Calculated properties

At the PET-OMAD-S (machine-learned potential) level, Mg2STe (space group P3m1) shows a volume of 27 A^3/atom.